DFT results

1. manganese(II) chloride [C2/m], +2% axial strain in the [100] direction: vdW-DF-cx net magnetization 0.00 μB/atom